| Crystal | Symmetry | Functional | Result |
|---|---|---|---|
| weberite Na2MnGaF7 | - | HSE06 | computed lowest direct bandgap 4.65 eV |
| triclinic lanthanum disilicate | P1 | r2SCAN | hole effective mass at 7 degrees from the crystallographic c direction 3.6 m₀; hole effective mass at 9° from the a* axis 9.9 m₀; effective hole mass at 5 degrees from the direction perpendicular to the a–c plane 39 m₀ |
| rhombohedral ordered AuSb0.5As0.5 | R-3m | r2SCAN | bulk modulus K 102 GPa |
| monoclinic CsVF5 | C2/c | r2SCAN+U | E_hull 47 meV/atom; mass density 3.53 g/cm3 |